DFT results

compound	system	functional	remark	result
rutile titania	point defect Cr_Ti, charge -1, spin 3/2, about D2h symmetry, nucleus: Ti with 6 O at 1.89 to 2.00 Å, 2.91 Å from the atom with the most spin, mean of 2 alike	r2SCAN on HSE06 geometries	-	site spin magnetisation (Voronoi-cell integration) 0.014 electrons
reaction Si2H6* → 2 SiH3* on Co/Si-terminated CoSi(100) precovered with 1.9 (EtCp) per nm²	surface cell area 1.56 nm²	rev-vdW-DF2	this method missed its lab check on clean surfaces' barriers; the barrier may be too high, as the path starts above the reactants' lowest state; a lower path, on which other bonds change too, may exist; the clean surface's value is doubtful; the clean surface's cell may differ in width	ETS(covered) − ETS(clean), both relative to the gas phase 0.64 eV